Calculated properties

* single Ni adatom on Rh(111) with both in-plane lattice constants reduced by 3%: RPBE (remark: the same calculation in r2SCAN+rVV10 missed its lab check on metal adatoms; functionals disagree on its spin) adsorption energy from the free atom (negative if bound) -3.205 eV
* Ga adatom on Ir(100): DFT-PBEsol (remark: the same calculation in r2SCAN+rVV10 missed its lab check on metal adatoms) adsorption energy from the free atom (negative if bound) -5.069 eV
* single Co adatom on single-layer WS2 with its in-plane lattice constant expanded by 3% in both directions: HSE06+D3(BJ)//r²SCAN+rVV10 (remark: the same calculation in r2SCAN+rVV10 missed its lab check on metal adatoms) adsorption energy from the free atom (negative if bound) -1.330 eV
* one fluorine atom adsorbed on a 1T-phase ZrS2 monolayer: DFT-PBEsol (remark: not checked against measurements) adsorption energy from the free atom (negative if bound) -3.163 eV
* Bi adatom on Pt(111): r²SCAN+rVV10 (remark: this method missed its lab check on metal adatoms; the program warned about an electronic state) adsorption energy from the free atom (negative if bound) -4.617 eV
* V adatom on Ti(0001): RPBE (remark: the same calculation in r2SCAN+rVV10 missed its lab check on metal adatoms) adsorption energy from the free atom (negative if bound) -3.860 eV
* Bi adatom on Au(100): RPBE (remark: the same calculation in r2SCAN+rVV10 missed its lab check on metal adatoms) adsorption energy from the free atom (negative if bound) -2.793 eV
* a single Bi adatom on diamond(111), with one H on each top C atom: rev-vdW-DF2 (remark: the same calculation in r2SCAN+rVV10 missed its lab check on metal adatoms) adsorption energy from the free atom (negative if bound) -0.213 eV
* single In adatom on Si(100)-(2×1), with one OH and one H on each dimer, and every OH on the same side of the row: rev-vdW-DF2 (remark: the same calculation in r2SCAN+rVV10 missed its lab check on metal adatoms) adsorption energy from the free atom (negative if bound) -1.444 eV, adsorption energy from the free atom, in one structure with a surface group's bond to H opened -0.803 eV
* a single Pd adatom on bare CoSi2(111), ending in a Si-Co-Si trilayer: RPBE (remark: the same calculation in r2SCAN+rVV10 missed its lab check on metal adatoms) adsorption energy from the free atom (negative if bound) -4.145 eV
* Pd/anatase TiO2(101) (single adatom, bare surface): DFT-PBEsol (remark: the same calculation in r2SCAN+rVV10 missed its lab check on metal adatoms) adsorption energy from the free atom (negative if bound) -2.261 eV
* single Al adatom on Al(111) with 25% of the surface-layer atoms replaced by Au: DFT-PBEsol (remark: the same calculation in r2SCAN+rVV10 missed its lab check on metal adatoms; the added element's arrangement is assumed) adsorption energy from the free atom (negative if bound) -3.030 eV
* one copper atom adsorbed on a 1T-phase HfSe2 monolayer: HSE06+D3(BJ)//r²SCAN+rVV10 (remark: the same calculation in r2SCAN+rVV10 missed its lab check on metal adatoms; the program warned about an electronic state; may depend on the cell and k-mesh) adsorption energy from the free atom (negative if bound) -2.490 eV
* a single Hf adatom on Ru(10-10): RPBE (remark: the same calculation in r2SCAN+rVV10 missed its lab check on metal adatoms; the program warned about an electronic state; the slab's magnetism may be an artefact) adsorption energy from the free atom (negative if bound) -6.812 eV
* single Ru adatom on Ni(111) with both in-plane lattice constants reduced by 1.5%: r²SCAN+rVV10 (remark: this method missed its lab check on metal adatoms) adsorption energy from the free atom (negative if bound) -4.569 eV
* isolated Co adatom on Cu(100) with 25% Ta in the top layer: RPBE (remark: the same calculation in r2SCAN+rVV10 missed its lab check on metal adatoms; a lower site may have been missed; the adatom is metastable, as it's lower once it enters or rearranges the surface; the adatom is partly embedded, or the surface buckles under it; the added element's arrangement is assumed) adsorption energy from the free atom (negative if bound) -4.470 eV